Calculated properties

PBE run on monoclinic Au1 Na1 O4 Sc2 in #12, uniaxial [100] strain of -2.4% finished: largest Sc–ligand distance in the first coordination shell = 2.202 Å, average strain perpendicular to the loading direction = 0.803 %
LDA run on CoAl in R-3m finished: net spin moment = 0.24 μ_B/atom